Calculated properties

| Compound | Space group | System | Functional | Remark | Result |
|---|---|---|---|---|---|
| B-doped layered hexagonal AlN (12.5% of cation sites, layers held flat) | - | zero pressure, one Al₄₂B₆N₄₈ SQS | r²SCAN+rVV10 | not checked against measurements | unit-cell dimension a 3.155 Å; lattice constant c 4.407 Å |
| LuNiPb | P6̄2m | - | DFT (r2SCAN) | - | length of lattice vector a 7.418 Å; lattice parameter c 3.737 Å |
| polar orthorhombic (Pca21) Hf0.25Zr0.75O2 with Ge on 6.25% of the cation sites | - | stress-free, one quasi-random Zr23Hf7Ge2O64 cell | r²SCAN+rVV10 | not checked against measurements | unit-cell dimension a 5.288 Å; cell length b 5.030 Å; lattice constant c 5.061 Å |
| wurtzite Al0.83Sc0.17N with Lu on 16.7% of the cation sites | - | stress-free, one quasi-random Al32Sc8Lu8N48 cell | DFT (r2SCAN) | not checked against measurements | unit-cell dimension a 3.291 Å; lattice constant c 5.069 Å |
| wurtzite Al0.83Sc0.17N with In on 2.08% of the cation sites | - | stress-free, one quasi-random Al39Sc8InN48 cell | DFT (PBEsol) | not checked against measurements | unit-cell dimension a 3.192 Å; lattice constant c 5.027 Å |
| a random zinc-blende ZnSe0.5S0.5 alloy | - | - | DFT (r2SCAN) | - | a-axis length 5.527 Å; average Se-Zn bond length 2.441 Å; average S-Zn bond length 2.348 Å |
| wurtzite GaN with Li on 8.33% of the cation sites and Nb on 8.33% of the cation sites | - | stress-free, one quasi-random Ga40Li4Nb4N48 cell | hybrid DFT (HSE06) | not checked against measurements | unit-cell dimension a 3.225 Å; lattice constant c 5.175 Å |
| rutile TiO2 | - | (100) film strained 25% of the way to the lattice of IrO2, space group P42/mnm, the ideal rutile cell's axes | r²SCAN+rVV10 | not checked against measurements; its symmetry isn't settled | length of lattice vector a 4.557 Å; unit-cell dimension b 4.556 Å; lattice parameter c 3.003 Å; V per formula unit 31.18 Å³ |